Simulation summary

[r2SCAN meta-GGA] SnCdNa2Se3S (space group P1, #1): mean atomic volume = 30 Å^3/atom